Simulation summary

* substitutional tin on an zirconium site in a-Cu50Zr50, unweighted average over sites: RPBE on r²SCAN geometries (remark: not checked against measurements; a learned potential made the glass; only 1 site gave a value; sites were chosen for an easy hop of the host's atom) binding energy to a neighboring Zr vacancy (positive = attractive) 0.05 eV, E_m into a neighbouring V_Zr 0.44 eV